gallium dangling bond back-bonded to three N atoms with an H atom added, near the interface of SiO2 on the polar faces of Al0.25Ga0.75N, depth 0.6 Å in Al0.25Ga0.75N from interface 1 between metal-polar (0001) Al0.25Ga0.75N and SiO2 by DFT-HSE06 (remark: one site in one model; a lower structure may be missing; a form with H as a separate proton is probably lower; not checked against measurements) -> H binding energy (positive if bound) relative to interstitial H 4.8 Å into Al0.25Ga0.75N, Fermi level at the Al0.25Ga0.75N VBM -3.10 eV
monoclinic HfO2(001) on amorphous SiO2, O atom (bonded to 1 O at 1.44 Å, 1 Si at 1.74 Å and 1 Hf at 2.17 Å; 1.7 Å from the defect's centre; 0.5 Å into the monoclinic HfO2 from the interface) at a regular Si atom (as a self-trapping site) (charge +2; 0.6 Å into the amorphous SiO2 from the interface) in a stack by DFT-HSE06 (remark: one small model of the interface) -> IAO-derived net atomic charge q(O) in the ground state -0.43 e
indium(III) arsenide(111) slab (#216), 21.2 Å thick slab, stepped cut, 8.64 × 8.64 Å surface cell, γ = 60°, topmost In atom on one of the two faces by DFT-r2SCAN (remark: may depend on the slab's thickness) -> Bader atomic charge (minimum of 2 unique values) 0.69 e, net Bader charge, the higher of its 2 different values 0.70 e, shortest In-As interatomic distance, lower of 2 distinct values 2.598 angstrom, d_min(In–As), higher of 2 distinct values 2.709 angstrom
Si3N4 on the polar planes of GaN, Si atom (bonded to 3 N at 1.77 to 1.85 Å; 0.0 Å from the defect's centre; 5.2 Å into the amorphous Si3N4 from the interface at the N face (000-1) of GaN) at a Si dangling bond (backed by three N) (charge -1; 5.2 Å into the amorphous Si3N4 from the interface at the N face (000-1) of GaN) in a stack by r²SCAN ΔSCF on HSE06 geometries (remark: atoms' shifts narrowly missed their lab check; one small model of the interface; the frozen core made Si's shifts 12% too large in test molecules) -> E_B(Si 2p, with defect) − E_B(Si 2p, same atom without defect) -1.85 eV
one fluorine atom adsorbed on a 1T-phase PtS2 monolayer by r²SCAN+rVV10 (remark: this method missed its lab check on barriers) -> ΔE_hop, easy direction 0.655 eV
α-quartz SiO2(0001) with 9.7 geminal silanols per nm², band of the O-H stretch of hydrogen-bonded OH bonded to Si (3 modes per cell) at the reacting site after the step O-H* + HfCl4 → O-HfCl3* + HCl, 1.4 nm² supercell by r²SCAN+rVV10 (remark: not checked against measurements; the product may have lower forms) -> I_IR per cell (E ⊥ surface) 21 km/mol
aminated monoclinic HfO2(001), with 3.8 bridging NH2 and 3.8 bridging OH per nm², reaction N-H* + ZnEt2 → N-ZnEt* + C2H6 (first ligand exchange), 1.06 nm² surface cell by transition-state theory on r²SCAN+rVV10 (remark: this method missed its lab check on barriers) -> log10 surface reaction rate constant (s⁻¹, from the adsorbed state, 400 °C) 3.7
interstitial O near the interfaces of SiO2 on 4H-SiC(0001) and (000-1), 2.2 Å into the 4H-SiC from interface 2, the C face, (000-1), of 4H-SiC against SiO2, bonded to 3 Si at charge +2, bonded to 1 C + 2 Si at charge -2 by TASK (remark: one site in one model; a metastable level in HSE06; involves a charge that breaks a bond of the interface's own; the same calculation in HSE06 missed its lab check) -> 0/-1 CTL referenced to the 4H-SiC VBM 2.47 eV, -1/-2 CTL referenced to the 4H-SiC VBM 2.65 eV